optB88-vdW run on ZrW₂S₂Se₄ (space group P-3m1) finished: elastic tensor component C33 = 44.61 GPa, elastic tensor component C44 = 14.64 GPa, ν (Hill average) = 0.222
hybrid DFT (HSE06) run on Pt4Zn (space group I4/m) finished: elastic tensor component C33 = 298.4 GPa, elastic tensor component C44 = 90.42 GPa, ν (Hill average) = 0.374, longitudinal sound velocity vl (polycrystalline) = 4.105 km s⁻¹, polycrystalline transverse sound velocity = 1.844 km s⁻¹, θD from elastic constants = 251.4 K
hybrid DFT (HSE06) run on Mg₃Y₂Hf (space group P4/mmm) finished: elastic tensor component C33 = 70.49 GPa, elastic tensor component C44 = 62.07 GPa, ν (Hill average) = 0.227
DFT (PBEsol) run on CaHf₂Pt₃ (space group P4/mmm) finished: elastic tensor component C33 = 184.4 GPa, elastic tensor component C44 = 32.95 GPa, Drude plasma energy ħω_p averaged over directions = 4.986 eV, ab-plane unscreened plasma frequency = 5.604 eV, c-axis unscreened plasma energy = 3.432 eV, orientationally averaged ρλ figure of merit = 11.54 10⁻¹⁶ Ω m²
GFN1-xTB (tight binding) run on HfSi₃CGe₃ (space group R3m) finished: elastic tensor component C33 = 142.4 GPa, elastic tensor component C44 = 23.13 GPa, ν (Hill average) = 0.326, longitudinal sound velocity vl (polycrystalline) = 5.059 km s⁻¹, polycrystalline transverse sound velocity = 2.571 km s⁻¹, θD from elastic constants = 310.7 K
HSEsol run on CaYZn2Ge2 (space group P-3m1) finished: elastic tensor component C33 = 74.88 GPa, elastic tensor component C44 = 42.05 GPa, ν (Hill average) = 0.219, longitudinal sound velocity vl (polycrystalline) = 4.919 km s⁻¹, polycrystalline transverse sound velocity = 2.950 km s⁻¹, θD from elastic constants = 354.9 K
hybrid DFT (HSE06) run on MnAg₂ (space group P4/nmm) (remark: not the ground state; doubtful) finished: elastic tensor component C33 = 88.04 GPa, elastic tensor component C44 = 41.68 GPa, ν (Hill average) = 0.354, longitudinal sound velocity vl (polycrystalline) = 3.598 km s⁻¹, polycrystalline transverse sound velocity = 1.710 km s⁻¹, θD from elastic constants = 219.3 K
DFT (r2SCAN) run on MgCoNi₂C (space group P4/mmm) finished: elastic tensor component C33 = 425.3 GPa, elastic tensor component C44 = 82.87 GPa, ν (Hill average) = 0.304, longitudinal sound velocity vl (polycrystalline) = 6.922 km s⁻¹, polycrystalline transverse sound velocity = 3.674 km s⁻¹, θD from elastic constants = 555.2 K
DFT (PBEsol) run on Nb₂TiCN₂ (space group I4/mmm) finished: elastic tensor component C33 = 498.1 GPa, elastic tensor component C44 = 127.7 GPa, ν (Hill average) = 0.261, longitudinal sound velocity vl (polycrystalline) = 8.428 km s⁻¹, polycrystalline transverse sound velocity = 4.794 km s⁻¹, θD from elastic constants = 727.5 K
DFT (PBEsol) run on Ti₄Ru (space group R-3m) finished: elastic tensor component C33 = 270.8 GPa, elastic tensor component C44 = 68.79 GPa, ν (Hill average) = 0.302, longitudinal sound velocity vl (polycrystalline) = 6.213 km s⁻¹, polycrystalline transverse sound velocity = 3.310 km s⁻¹, θD from elastic constants = 441.9 K
rVV10 run on Ga₂SeTe₂ (space group R-3m) finished: elastic tensor component C33 = 50.60 GPa, elastic tensor component C44 = 5.58 GPa, ν (Hill average) = 0.390
DFT (PBEsol) run on Rh₂In₃ (space group P-3m1) finished: elastic tensor component C33 = 243.9 GPa, elastic tensor component C44 = 38.85 GPa, Drude plasma energy ħω_p averaged over directions = 5.461 eV, ab-plane unscreened plasma frequency = 5.663 eV, c-axis unscreened plasma energy = 5.032 eV, orientationally averaged ρλ figure of merit = 10.01 10⁻¹⁶ Ω m²
DFT (PBEsol) run on Y2AsO2 (space group I4/mmm) finished: elastic tensor component C33 = 140.8 GPa, elastic tensor component C44 = 13.92 GPa, ν (Hill average) = 0.327, longitudinal sound velocity vl (polycrystalline) = 4.843 km s⁻¹, polycrystalline transverse sound velocity = 2.455 km s⁻¹, θD from elastic constants = 314.4 K
DFT (PBEsol) run on Nb₂Ru (space group I4/mcm) finished: elastic tensor component C33 = 294.2 GPa, elastic tensor component C44 = 36.07 GPa, ν (Hill average) = 0.407, longitudinal sound velocity vl (polycrystalline) = 5.366 km s⁻¹, polycrystalline transverse sound velocity = 2.122 km s⁻¹, θD from elastic constants = 279.2 K
DFT (PBEsol) run on MgHgSn₂P₄ (space group I-4) finished: elastic tensor component C33 = 85.69 GPa, elastic tensor component C44 = 38.04 GPa, max. Γ phonon freq. (computed cell) = 361.9 cm^-1, ν (Hill average) = 0.307, longitudinal sound velocity vl (polycrystalline) = 4.536 km s⁻¹, polycrystalline transverse sound velocity = 2.391 km s⁻¹
hybrid DFT (HSE06) run on NbPtSi (space group P4/nmm) finished: elastic tensor component C33 = 434.2 GPa, elastic tensor component C44 = 95.82 GPa, ν (Hill average) = 0.295, longitudinal sound velocity vl (polycrystalline) = 5.791 km s⁻¹, polycrystalline transverse sound velocity = 3.124 km s⁻¹, θD from elastic constants = 417.9 K
DFT (PBEsol) run on Sc2Te (space group P63/mmc) finished: elastic tensor component C33 = 137.5 GPa, elastic tensor component C44 = 40.01 GPa, Drude plasma energy ħω_p averaged over directions = 2.409 eV, ab-plane unscreened plasma frequency = 2.196 eV, c-axis unscreened plasma energy = 2.787 eV, orientationally averaged ρλ figure of merit = 13.74 10⁻¹⁶ Ω m²
DFT (PBEsol) run on Ag3BiS4 (space group I-42m) finished: elastic tensor component C33 = 69.44 GPa, elastic tensor component C44 = 17.40 GPa, ν (Hill average) = 0.415, longitudinal sound velocity vl (polycrystalline) = 3.691 km s⁻¹, polycrystalline transverse sound velocity = 1.406 km s⁻¹, θD from elastic constants = 164.7 K
DFT (PBEsol) run on SrPtSi₃ (space group I4mm) finished: elastic tensor component C33 = 187.2 GPa, elastic tensor component C44 = 66.24 GPa, Drude plasma energy ħω_p averaged over directions = 4.696 eV, ab-plane unscreened plasma frequency = 4.986 eV, c-axis unscreened plasma energy = 4.054 eV, orientationally averaged ρλ figure of merit = 16.58 10⁻¹⁶ Ω m²
hybrid DFT (HSE06) run on SrSnSO₆ (space group P312) finished: elastic tensor component C33 = 135.4 GPa, elastic tensor component C44 = 42.24 GPa, ν (Hill average) = 0.296, longitudinal sound velocity vl (polycrystalline) = 6.293 km s⁻¹, polycrystalline transverse sound velocity = 3.389 km s⁻¹, θD from elastic constants = 482.0 K
hybrid DFT (HSE06) run on CrSn₂ (space group I4/mmm) finished: elastic tensor component C33 = 156.7 GPa, elastic tensor component C44 = 85.49 GPa, ν (Hill average) = 0.245, longitudinal sound velocity vl (polycrystalline) = 4.900 km s⁻¹, polycrystalline transverse sound velocity = 2.848 km s⁻¹, θD from elastic constants = 357.4 K
DFT (PBEsol) run on NbRh₄Al₅ (space group P4/mmm) finished: elastic tensor component C33 = 275.0 GPa, elastic tensor component C44 = 124.8 GPa, ν (Hill average) = 0.277, longitudinal sound velocity vl (polycrystalline) = 6.567 km s⁻¹, polycrystalline transverse sound velocity = 3.645 km s⁻¹, θD from elastic constants = 504.2 K
hybrid DFT (HSE06) run on NbSi4C5 (space group I-4) finished: elastic tensor component C33 = 331.9 GPa, elastic tensor component C44 = 143.1 GPa, ν (Hill average) = 0.309, longitudinal sound velocity vl (polycrystalline) = 9.280 km s⁻¹, polycrystalline transverse sound velocity = 4.878 km s⁻¹, θD from elastic constants = 729.4 K
DFT (PBEsol) run on PdCu₂Ag (space group P4/mmm) finished: elastic tensor component C33 = 170.4 GPa, elastic tensor component C44 = 84.97 GPa, ν (Hill average) = 0.362, longitudinal sound velocity vl (polycrystalline) = 4.619 km s⁻¹, polycrystalline transverse sound velocity = 2.149 km s⁻¹, θD from elastic constants = 302.6 K